First-principles data

We ran DFT (LDA) on HfNi2Zn [P4/mmm] and found that its Debye temperature from elastic constants is 320.2 K.
We ran DFT (r2SCAN) on Zr3Ta5N8 [Amm2, no. 38] and found that its Debye temperature from elastic constants is 587.7 K.
When TaW3Ni2 [Cmmm, no. 65] is calculated with DFT (PBEsol), the Debye temperature from elastic constants is 340.3 K.
We ran MEAM (force field) on iron palladium (FePd) [R-3m, no. 166] and found that its Debye temperature from elastic constants is 308.5 K.
When Ge13C [Imm2, no. 44] is calculated with PET-OMAD-S (machine-learned potential), the Debye temperature from elastic constants is 332.1 K.
When RhBO3 [R-3c] is calculated with DFT (r2SCAN), the Debye temperature from elastic constants is 708.5 K.
We ran DFT (PBEsol) on Ac2SeTeF2 [P-3m1] and found that its Debye temperature from elastic constants is 260.3 K.
When NaBiTi2O6 [C2/m] is calculated with MACE-MPA-0 (machine-learned potential), the Debye temperature from elastic constants is 375.4 K.
We ran DFT (r2SCAN) on chalcopyrite silver gallium sulfide [I-42d, no. 122] and found that its Debye temperature from elastic constants is 243.7 K. Measurements on AgGaS2 (I-42d) find a Debye temperature of 255 K (T → 0 K).
We ran HISS on Pd4NiCuSn2 [Pmmm, no. 47] and found that its Debye temperature from elastic constants is 300.1 K.
We ran DFT (r2SCAN) on Rb2CaZn2S4 [C2/m, no. 12] and found that its Debye temperature from elastic constants is 273.9 K.
We ran DFT (PBEsol) on TiNiSi3 [Cmmm, no. 65] and found that its Debye temperature from elastic constants is 580.6 K.
When LuMnRh2 [Pmmm, no. 47] is calculated with PET-OMat-S (machine-learned potential), the Debye temperature from elastic constants is 310.7 K.
We ran DFT (PBEsol) on Ta5Nb3N6 [C2/m] and found that its Debye temperature from elastic constants is 509.9 K.
We ran PET-MAD-S 1.6 (machine-learned potential) on In4AlP3Sb2 [Imm2, no. 44] and found that its Debye temperature from elastic constants is 258.3 K.
We ran DFT (r2SCAN) on Y2Zn2Cu [C2/m] (on the lattice of La2Zn2Cu) and found that its Debye temperature from elastic constants is 231.2 K.
We ran hybrid DFT (HSE06) on Sc2HfIn [P4/mmm, no. 123] and found that its Debye temperature from elastic constants is 302.2 K.
When Cd2Zn3S2Se3 [Imm2, no. 44] is calculated with DFT (PBEsol), the Debye temperature from elastic constants is 247.1 K.
When MgCdHgSe3 [C222_1, no. 20] (with the lattice vectors of MgCdHgS3) is calculated with DFT (PBEsol), the Debye temperature from elastic constants is 161.7 K.
We ran DFT (r2SCAN) on NbMo [C2/m, no. 12] and found that its Debye temperature from elastic constants is 377.8 K. When Nb0.5Mo0.5 (alloy, bcc, Im-3m) is measured, the Debye temperature is 380 K (calorimetric).
When Sc2SnSb [Cmcm, no. 63] is calculated with hybrid DFT (HSE06), the Debye temperature from elastic constants is 296.0 K.
When magnesium tin nitride (MgSnN2) [Cm, no. 8] is calculated with DFT (r2SCAN), the Debye temperature from elastic constants is 490.3 K.
When PtCuPTe2 [Cmc2_1, no. 36] is calculated with DFT (r2SCAN), the Debye temperature from elastic constants is 259.1 K.
When ordered Mg0.6Hg0.4S [I-4m2, no. 119] is calculated with DFT (r2SCAN), the Debye temperature from elastic constants is 236.5 K.